DFT results

Q: What does r²SCAN+rVV10 give for RbAuS (space group C2/c)?
A: The incompressibility is 12 GPa.

Q: What does PBE give for ordered NaBr$_{0.5}$Cl$_{0.5}$ (space group R-3m)?
A: The incompressibility is 21 GPa.

Q: What does r²SCAN+U give for BeAl$_2$VO$_6$ (beryllium aluminum vanadium oxide) (space group P-1)?
A: The incompressibility is 200 GPa.

Task: estimate the r²SCAN result for the Sr-Cd-Pb compound Sr$_2$CdPb (space group Fm-3m).
Answer: incompressibility 31 GPa

Q: What does r²SCAN give for the Co-Ni-Sn compound CoNi$_2$Sn$_4$ (space group C2/m)?
A: The incompressibility is 116 GPa.

Task: estimate the r²SCAN+rVV10 result for GeTe$_2$ (space group P4$_2$/nmc).
Answer: incompressibility 30 GPa

Q: What does r²SCAN+rVV10 give for CsPb$_2$RhO$_6$ (cesium lead rhodium oxide) (space group P-31m)?
A: The incompressibility is 53 GPa.

Task: estimate the r²SCAN result for monoclinic LiYO$_2$.
Answer: incompressibility 112 GPa

Task: estimate the r²SCAN result for Ti2CoB2 (space group P4/mbm).
Answer: incompressibility 213 GPa

Q: What does r²SCAN give for ordered YMg$_{1.5}$Zn$_{1.5}$ (space group R3m)?
A: The incompressibility is 58 GPa.

Q: What does PBE give for PrScSi (praseodymium scandium silicide) (space group I4/mmm)?
A: The incompressibility is 67 GPa.

Task: estimate the r²SCAN result for Ni$_7$Te$_4$ (nickel telluride) (space group P-4m2).
Answer: incompressibility 121 GPa